DFT results

The Mg interstitial in rhombohedral indium gallium zinc oxide (R3m) (ordered model, q = +2, n$_{def}$ = 1×10²⁰ cm⁻³, T = 300 K, BTE-RTA without phonon-carrier scattering) was studied in PBEsol (partly with r²SCAN force constants) + T-matrix and Boltzmann transport (remark: the same calculation in r2SCAN missed its lab check on dopants that give free carriers; the defect's scattering is probably a little low; the real, disordered material conducts heat much less well), where its frequency up to which the spectral thermal conductivity integrates to 50% of κ$_{lat}$ equals 1.3 THz and its cutoff phonon mean free path for 50% accumulation of κ$_{lat}$ equals 290 nm.
A substitutional Cl atom in diamond (carbon) (q = +2, S = 1/2, n$_{def}$ = 1 × 10²⁰ cm⁻³, T = 300 K, RTA solution, no scattering by free electrons or holes) was studied in r²SCAN + T-matrix and Boltzmann transport (remark: this method missed its lab check on dopants that give free carriers; leaves out scattering by the defect's spin or reorientation), where its frequency up to which the spectral thermal conductivity integrates to 50% of κ$_{lat}$ equals 4.8 THz and its cutoff phonon mean free path for 50% accumulation of κ$_{lat}$ equals 1800 nm.
Within HSE06 (partly with r²SCAN force constants) + T-matrix and Boltzmann transport, Te on the C site in 4H-silicon carbide (P6$_3$mc) (4H polytype, quasicubic carbon site, +2 charge state, defect density 1 × 10²⁰ cm⁻³, relaxation time approximation at 300 K without phonon-electron scattering) (remark: the same calculation in r2SCAN missed its lab check on dopants that give free carriers; the defect's scattering is probably a little low; from a small supercell, whose images affect the defect strongly) is found to have a frequency up to which the spectral thermal conductivity integrates to 50% of κ$_{lat}$ of 2.6 THz and a cutoff phonon mean free path for 50% accumulation of κ$_{lat}$ of 710 nm.
Within HSE06 (partly with r²SCAN force constants) + Boltzmann transport (3- and 4-phonon and isotope scattering), gallium antimonide-I (at 300 K within the relaxation time approximation) is found to have a frequency up to which the spectral thermal conductivity integrates to 10% of κ$_{lat}$ of 0.47 THz, a frequency up to which the spectral thermal conductivity integrates to 50% of κ$_{lat}$ of 1.2 THz and a frequency up to which the spectral thermal conductivity integrates to 90% of κ$_{lat}$ of 2.8 THz.
Within HSE06 (partly with r²SCAN force constants) + T-matrix and Boltzmann transport, Be on the Al site in corundum (alumina) (q = +3, Be relaxed off-site, no electron–phonon scattering, defect density 1e20 cm⁻³, T = 300 K, relaxation time approximation) (remark: the same calculation in r2SCAN missed its lab check on dopants that give free carriers; the defect's scattering is probably a little low) is found to have a frequency up to which the spectral thermal conductivity integrates to 50% of κ$_{lat}$ of 3.9 THz and a cutoff phonon mean free path for 50% accumulation of κ$_{lat}$ of 53 nm.
C on the Ga site in α-gallium oxide (R$\bar{3}$c) (q = +1, C relaxed off-site, no electron–phonon scattering, defect density 1e20 cm⁻³, T = 300 K, relaxation time approximation) was studied in PBEsol (partly with r²SCAN force constants) + T-matrix and Boltzmann transport (remark: the same calculation in r2SCAN missed its lab check on dopants that give free carriers; the defect's scattering is probably a little low), where its frequency up to which the spectral thermal conductivity integrates to 50% of κ$_{lat}$ equals 2.3 THz and its cutoff phonon mean free path for 50% accumulation of κ$_{lat}$ equals 57 nm.
Ca on the Zn site in wurtzite zinc oxide (uncharged defects at 1E20/cm3, 300 K, relaxation-time approx.) was studied in HSE06 (partly with r²SCAN force constants) + T-matrix and Boltzmann transport (remark: the same calculation in r2SCAN missed its lab check), where its frequency up to which the spectral thermal conductivity integrates to 50% of κ$_{lat}$ equals 2.0 THz and its cutoff phonon mean free path for 50% accumulation of κ$_{lat}$ equals 150 nm.
As on O's site in bixbyite In2O3 (Ia-3) (charge +1, As relaxed off the site, no free-carrier scattering, 1e20 defects/cm³, 300 K, relaxation-time approximation) was studied in PBEsol (partly with r²SCAN force constants) + T-matrix and Boltzmann transport (remark: the same calculation in r2SCAN missed its lab check on dopants that give free carriers; the defect's scattering is probably a little low), where its frequency up to which the spectral thermal conductivity integrates to 50% of κ$_{lat}$ equals 1.2 THz and its cutoff phonon mean free path for 50% accumulation of κ$_{lat}$ equals 180 nm.
Within r²SCAN + T-matrix and Boltzmann transport, O on the As site in ZB gallium arsenide (charge state +1, free-carrier scattering neglected, defect concentration 1 × 10²⁰ cm⁻³, T = 300 K, RTA) (remark: this method missed its lab check on dopants that give free carriers; the defect's scattering is probably a little low) is found to have a frequency up to which the spectral thermal conductivity integrates to 50% of κ$_{lat}$ of 1.4 THz and a cutoff phonon mean free path for 50% accumulation of κ$_{lat}$ of 120 nm.
Within r²SCAN + T-matrix and Boltzmann transport, P on the N site in zincblende boron nitride (uncharged defects at 1E20/cm3, 300 K, relaxation-time approx.) (remark: this method missed its lab check) is found to have a frequency up to which the spectral thermal conductivity integrates to 50% of κ$_{lat}$ of 7.8 THz and a cutoff phonon mean free path for 50% accumulation of κ$_{lat}$ of 390 nm.
In on the Ga site in wurtzite gallium nitride (uncharged defects at 1E20/cm3, 300 K, relaxation-time approx.) was studied in PBEsol (partly with r²SCAN force constants) + T-matrix and Boltzmann transport (remark: the same calculation in r2SCAN missed its lab check), where its frequency up to which the spectral thermal conductivity integrates to 50% of κ$_{lat}$ equals 2.3 THz and its cutoff phonon mean free path for 50% accumulation of κ$_{lat}$ equals 570 nm.
Within PBEsol (partly with r²SCAN force constants) + T-matrix and Boltzmann transport, F on the P site in zincblende indium phosphide (F$\bar{4}$3m) (uncharged, F shifted off its lattice site, akin to an interstitial next to a vacancy, 1E20 defects per cm³, temperature 300 K, relaxation-time approx.) (remark: the same calculation in r2SCAN missed its lab check; rough, as an atom is too loosely held to be harmonic) is found to have a frequency up to which the spectral thermal conductivity integrates to 50% of κ$_{lat}$ of 0.71 THz and a cutoff phonon mean free path for 50% accumulation of κ$_{lat}$ of 430 nm.